Q: What does r2SCAN with HSE06 band edges give for the BeCu/3C-SiC(110) metal-semiconductor junction (remark: this method failed its lab check)?
A: The n-type Schottky barrier height is 0.55 eV and the p-type Schottky barrier height is 1.67 eV.